DFT results

HSE06 on r2SCAN geometries predicts that an In atom (bonded to 5 O; 2.95 Å from the defect) at an O vacancy with one H 2.3 Å away (charge -1; as H on metal; the missing O was bonded to 1 In and 3 Zn; the metals nearest to the vacant site are In at 1.9 Å, Zn at 2.0 Å, Zn at 2.2 Å, Zn at 2.2 Å and In at 3.0 Å) in amorphous In-Zn oxide (In:Zn = 1:1) (remark: such values missed their lab check, which had only other elements; a learned potential made the glass; it may ionize in a larger cell; metals trap two of the electrons, and in HSE06 such forms are almost never as stable as charge +1) has a C_Q (e²qQ/h) of ¹¹⁵In of 287 MHz. DFT (r2SCAN) gives an In atom (bonded to 5 O; 3.95 Å from the defect) at interstitial H (charge -1; as a hydroxyl; nearest metals Ga at 2.3 Å, Ga at 2.4 Å, In at 2.6 Å, In at 2.8 Å and Ga at 3.0 Å) in amorphous In-Ga-O with In:Ga = 2:1 (remark: such values missed their lab check, which had only other elements; a learned potential made the glass; it may ionize in a larger cell; metals trap two of the electrons, and in HSE06 such forms are almost never as stable as charge +1; includes a lasting rearrangement of the glass; the sign means little, as η is near 1) a C_Q (e²qQ/h) of ¹¹⁵In of -348 MHz and an EFG tensor asymmetry of 0.90. LAK on r2SCAN geometries gives an In atom (bonded to 6 O; 2.95 Å from the defect) at interstitial H (charge +1; as a hydroxyl; nearest metals Ga at 2.3 Å, Ga at 2.5 Å, Ga at 2.7 Å, In at 2.9 Å and In at 3.1 Å) in amorphous In-Ga-O with In:Ga = 1:5 (remark: such values missed their lab check, which had only other elements; a learned potential made the glass) a C_Q (e²qQ/h) of ¹¹⁵In of -135 MHz. LAK on r2SCAN geometries predicts that an In atom (with a share of the trapped electrons; neighbours O at 2.13, 2.13, 2.15 and 2.53 Å; nearest metal In at 2.84 Å; 2.26 Å from the defect) at an O vacancy holding one H (charge -1; as H on metal; the missing O was bonded to 4 In; nearest metals In at 2.0 Å, In at 2.2 Å, In at 2.3 Å, In at 2.6 Å and Zn at 3.5 Å) in amorphous In-Zn-O with In:Zn = 2:1 (remark: such values missed their lab check, which had only other elements; a learned potential made the glass; it may ionize in a larger cell; metals trap two of the electrons, and in HSE06 such forms are almost never as stable as charge +1; the sign means little, as η is near 1) has a C_Q (e²qQ/h) of ¹¹⁵In of -190 MHz and an EFG tensor asymmetry of 0.86. HSE06 on r2SCAN geometries gives an In atom (bonded to 4 O and 1 H; to 5 O without the defect; 1.87 Å from the defect) at an O vacancy holding one H (charge -1; as H on metal; the missing O was bonded to 2 In, 1 Ga and 1 Zn; nearest metals In at 1.7 Å, Ga at 1.8 Å, Zn at 2.3 Å, In at 2.5 Å and Zn at 3.8 Å) in amorphous InGaZnO_x (In/Ga/Zn molar ratio 4/1/1) (remark: such values missed their lab check, which had only other elements; a learned potential made the glass; metals trap two of the electrons, and in HSE06 such forms are almost never as stable as charge +1) a C_Q (e²qQ/h) of ¹¹⁵In of 313 MHz. LAK on r2SCAN geometries predicts that an In atom (bonded to 5 O; 3.40 Å from the defect) at interstitial H (charge -1; as H on metal; nearest metals Zn at 1.6 Å, Zn at 1.8 Å, Zn at 2.5 Å, In at 2.9 Å and Zn at 3.3 Å) in amorphous In-Zn-O with In:Zn = 1:2 (remark: such values missed their lab check, which had only other elements; a learned potential made the glass; usually not the lowest form at this charge) has a C_Q (e²qQ/h) of ¹¹⁵In of 113 MHz. r2SCAN with semicore states gives an In atom (bonded to 5 O at 2.07 to 2.19 Å) in amorphous In-Ga-Zn oxide (In:Ga:Zn = 2:3:1) (defect-free, quenched sample 8) (remark: such values missed their lab check, which had only other elements; a learned potential made the glass) a C_Q (e²qQ/h) of ¹¹⁵In of 208 MHz. DFT (r2SCAN) predicts that an In atom (neighbours O at 2.06, 2.11, 2.13 and 2.17 Å; H at 1.89 Å; nearest metal Zn at 2.99 Å; 1.89 Å from the defect) at an O vacancy holding one H (charge +1; as H on metal; the missing O was bonded to 3 In and 1 Zn; nearest metals In at 2.1 Å, In at 2.2 Å, In at 2.6 Å, Zn at 3.3 Å and In at 3.4 Å) in amorphous In-Zn-O with In:Zn = 5:1 (remark: such values missed their lab check, which had only other elements; a learned potential made the glass) has a C_Q (e²qQ/h) of ¹¹⁵In of 240 MHz and an EFG tensor asymmetry of 0.37. HSE06 on r2SCAN geometries gives an In atom (bonded to 6 O; 2.79 Å from the defect) at an O vacancy holding two H (charge +2; as one H on metal and a hydroxyl; the missing O was bonded to 2 Ga and 1 Zn; nearest metals Ga at 1.6 Å, Zn at 2.7 Å, Ga at 2.8 Å, Ga at 2.8 Å and Ga at 3.1 Å) in amorphous InGaZnO_x (In/Ga/Zn molar ratio 1/2/1) (remark: such values missed their lab check, which had only other elements; a learned potential made the glass) a C_Q (e²qQ/h) of ¹¹⁵In of -214 MHz. LAK on r2SCAN geometries predicts that an In atom (bonded to 5 O at 2.10 to 2.24 Å) in amorphous In-Ga-O with In:Ga = 3:1 (defect-free, quenched sample 7) (remark: such values missed their lab check, which had only other elements; a learned potential made the glass; the sign means little, as η is near 1) has a C_Q (e²qQ/h) of ¹¹⁵In of -235 MHz. r2SCAN with semicore states predicts that an In atom (bonded to 5 O at 2.08 to 2.21 Å) in In2O3 with an amorphous structure (defect-free, quenched sample 6) (remark: such values missed their lab check, which had only other elements; a learned potential made the glass; the sign means little, as η is near 1) has a C_Q (e²qQ/h) of ¹¹⁵In of 130 MHz. HSE06 on r2SCAN geometries gives an In atom (bonded to 5 O; to 6 O without the defect; 2.66 Å from the defect) at an O vacancy (charge 0; the missing O was bonded to 2 In, 1 Ga and 1 Zn; nearest metals Zn at 1.5 Å, Ga at 1.6 Å, In at 2.7 Å, In at 2.7 Å and Zn at 3.2 Å) in amorphous InGaZnO_x (In/Ga/Zn molar ratio 2/1/2) (remark: such values missed their lab check, which had only other elements; a learned potential made the glass) a C_Q (e²qQ/h) of ¹¹⁵In of -351 MHz. DFT (r2SCAN) gives an In atom (bonded to 5 O; 3.89 Å from the defect) at an O vacancy with one H 3.6 Å away (charge -1; as H on metal; the missing O was bonded to 3 In and 1 Zn; the metals nearest to the vacant site are In at 1.7 Å, In at 2.0 Å, In at 2.3 Å, In at 3.5 Å and In at 3.9 Å) in amorphous InGaZnO_x (In/Ga/Zn molar ratio 10/1/1) (remark: such values missed their lab check, which had only other elements; a learned potential made the glass; it may ionize in a larger cell; metals trap two of the electrons, and in HSE06 such forms are almost never as stable as charge +1; the sign means little, as η is near 1) a C_Q (e²qQ/h) of ¹¹⁵In of 121 MHz and an EFG tensor asymmetry of 0.94. HSE06 on r2SCAN geometries predicts that an In atom (with a share of the trapped electrons; neighbours O at 2.12, 2.12, 2.17 and 2.45 Å; nearest metal In at 2.90 Å; 1.69 Å from the defect) at an O vacancy with one H 2.8 Å away (charge -1; as H on metal; the missing O was bonded to 4 In; the metals nearest to the vacant site are In at 1.7 Å, In at 2.0 Å, In at 2.2 Å, In at 2.4 Å and Ga at 3.4 Å) in amorphous InGaZnO_x (In/Ga/Zn molar ratio 3/2/1) (remark: such values missed their lab check, which had only other elements; a learned potential made the glass; it may ionize in a larger cell; metals trap two of the electrons, and in HSE06 such forms are almost never as stable as charge +1) has a C_Q (e²qQ/h) of ¹¹⁵In of -158 MHz and an EFG tensor asymmetry of 0.44. LAK on r2SCAN geometries predicts that an In atom (bonded to 6 O; to 5 O without the defect; 2.80 Å from the defect) at interstitial H (charge -1; as a hydroxyl; nearest metals Ga at 2.4 Å, Ga at 2.5 Å, Ga at 2.6 Å, Ga at 2.6 Å and In at 2.8 Å) in amorphous In-Ga-O with In:Ga = 1:2 (remark: such values missed their lab check, which had only other elements; a learned potential made the glass; metals trap two of the electrons, and in HSE06 such forms are almost never as stable as charge +1; includes a lasting rearrangement of the glass; the sign means little, as η is near 1) has a C_Q (e²qQ/h) of ¹¹⁵In of -232 MHz. LAK on r2SCAN geometries gives an In atom (with a share of the trapped electrons; neighbours O at 2.12, 2.14, 2.20 and 2.25 Å; H at 1.80 Å; nearest metal In at 3.10 Å; 1.8 Å from the defect) at an O vacancy with one H 2.6 Å away (charge -1; as H on metal; the missing O was bonded to 2 In and 1 Ga; the metals nearest to the vacant site are Ga at 1.6 Å, In at 1.9 Å, In at 2.0 Å, Ga at 3.6 Å and In at 3.7 Å) in amorphous In-Ga-O with In:Ga = 1:1 (remark: such values missed their lab check, which had only other elements; a learned potential made the glass; metals trap two of the electrons, and in HSE06 such forms are almost never as stable as charge +1) a C_Q (e²qQ/h) of ¹¹⁵In of -288 MHz and an EFG tensor asymmetry of 0.63.